Simulation summary

When the point defect As_P in MoP [P3m1, No. 156] (1-in-18 replacement) is calculated with PET-MAD-S 1.6 (machine-learned potential), the substitution energy is 0.95 eV.